First-principles data

Within r2SCAN meta-GGA, Al3CuTi2 (P3m1, no. 156) is found to have a density of states within about 0.4 eV of the Fermi energy of 0.668 states/eV per atom.
Within r2SCAN+SOC, the (001) surface plane of BiFeSc4 (C2/c, no. 15) (10.3 Å thick layer) is found to have a calculated VBM–CBM gap of 0.00 eV.
Within HSE06 hybrid DFT, Cl substituting for S in Cd4STe3 (Pmm2) (1 in 4) is found to have a calculated largest E_g near the Fermi energy of 1.222 eV and a calculated E_LUMO − E_HOMO of 0.000 eV.
Al2CuFeRh2Ti2 (P-4m2, no. 115) was studied in r2SCAN+rVV10, where its density of states within about 0.4 eV of the Fermi energy equals 0.461 states/eV per atom.
The (100) surface plane of Al2Ni3 (Fdd2, no. 43) (4.2 Å thick layer) was studied in HSE06 hybrid DFT, where its density of states within about 0.2 eV of the Fermi energy equals 0.513 states/eV per atom.
A (101) film of PtTe (about 14 Å thick, with S for the outermost Te) was studied in DFT-LDA, where its electron affinity χ equals 5.62 eV.
The (100) surface plane of Al4InPSb4 (I-4, no. 82) (19.2 Å thick layer) was studied in HSE12, where its calculated minimum direct band gap equals 1.442 eV.
Al5Y4Zn (Amm2, no. 38) was studied in r2SCAN meta-GGA, where its volume per atom equals 22.3 Å^3/atom.